First-principles data

Ag3Au intermetallic [Pmmn, No. 59] / DFT (r2SCAN) / ΔEf -0.05 eV atom⁻¹
Ca2US4 (calcium uranium sulfide) [Pbam, No. 55] / DFT (r2SCAN) / CBM effective mass 3.10 m₀
SrCaZr2O6 (strontium calcium zirconium oxide) [Cmmm, No. 65] / DFT (r2SCAN) / hydrostatic pressure coefficient of the energy gap 11.2 meV/GPa / calculated band-gap deformation potential dE_g/d ln V -1.75 eV / calculated rate of change of the minimum vertical gap with the natural logarithm of volume 0.21 eV / bulk modulus of elasticity 157 GPa
HfTe (hafnium telluride) [Pnma, No. 62] / DFT (r2SCAN) / reflectance at 450 nm 41 % / reflectance at 550 nm 43 % / reflectance at 633 nm 43 % / reflectance at 650 nm 44 %
CaPd(CO3)2 [R-3, No. 148] / hybrid DFT (HSE06) / calculated minimum direct band gap 3.30 eV
Ac2MnSnS6 (actinium manganese tin sulfide) [P2_1/c, No. 14] / DFT (r2SCAN) / energy above the convex hull 2 meV atom⁻¹ / crystal binding energy relative to isolated atoms 4.79 eV atom⁻¹ / crystal density 5.73 g cm⁻³ / formation energy with SOC -1.654 eV atom⁻¹
MgAg [Pnma] / DFT (r2SCAN) / Drude plasma frequency 7.17 eV / square root of the mean-square Fermi velocity 11.0 ×10⁵ m/s / ρλ 11.3 ×10⁻¹⁶ Ω m² / ħω_p,min 6.30 eV / max. plasma freq. 8.14 eV / product of resistivity and electron mean free path along the most favourable axis 9.37 ×10⁻¹⁶ Ω m²
HgMn4PaS8 (mercury manganese protactinium sulfide) [R3m, No. 160] / DFT (r2SCAN) / net spin moment 0.64 μB per atom
Rb3La2SmS6 (rubidium lanthanum samarium sulfide) [C2/m, No. 12] / r²SCAN+rVV10 / 4p orbital population per Rb atom (occupied states) 6.0 / DOS-weighted average of E − E_VBM over occupied Rb 4p states -9.81 eV / 5d orbital population per La atom (occupied states) 1.7 / 4f orbital population per La atom (occupied states) 0.2 / DOS-weighted average of E − E_VBM over occupied La 4f states -0.59 eV / 5d orbital population per Sm atom (occupied states) 1.8
SrMgAgAl2 [Imm2] / DFT (r2SCAN) / Sr 4d projected DOS at the Fermi level (states/eV per Sr atom) 0.62 / Ag 4d projected DOS at the Fermi level (states/eV per Ag atom) 0.047 / Al 3p projected DOS at the Fermi level (states/eV per Al atom) 0.52
Na3Li2AlSi2O8 [Cmce, No. 64] / DFT (r2SCAN) / energy above the convex hull 4 meV atom⁻¹ / crystal binding energy relative to isolated atoms 5.32 eV atom⁻¹ / crystal density 2.68 g cm⁻³ [measured: density 2.666 g/cm³ (orthorhombic, powder, X-ray density)]
LiCa3FeO6 (lithium calcium iron oxide) [R-3c, No. 167] / r²SCAN+U shifted to the HSE06 gap / static refractive index n(0) 2.25 / ε_inf 5.06 / refractive index at 589 nm 2.44 / double refraction at long wavelengths 0.001 / Δn(589 nm) 0.007 / Vd 6.9
SrMg2RhZn intermetallic [P4/mmm, No. 123] / DFT (r2SCAN) / average Bader charge of Sr 1.32 e / average Bader charge of Mg 1.20 e / average Bader charge of Rh -3.43 e / average Bader charge of Zn -0.30 e
SbS8Cl3 [P-1, No. 2] / r²SCAN+rVV10 shifted to the HSE06 gap / RI at 589 nm (vibration direction 42° from b) 2.06 / refractive index at 589 nm in a direction 55° from the a axis 2.35 / refractive index at 589 nm in a direction 36° from the a axis 2.40
Ca3Sn2S7 [Pbam] / r²SCAN shifted to the HSE06 gap / static refractive index n(0) 2.52 / ε_inf 6.33 / refractive index at 589 nm 2.78 / double refraction at long wavelengths 0.175 / Δn(589 nm) 0.246 / direct absorption onset at α = 1 μm⁻¹ 1.86 eV
Ta2PtSe4S2 [C2/m] / r²SCAN+rVV10 / EFG tensor eigenvalue Vzz for Ta 11.6 ×10²¹ V/m² / tantalum electric field gradient (EFG) asymmetry parameter 0.90 / Ta NQCC (absolute value) 888 MHz / highest Ta NQR frequency 174 MHz / EFG tensor eigenvalue Vzz for S 6.77 ×10²¹ V/m² / sulfur electric field gradient (EFG) asymmetry parameter 0.24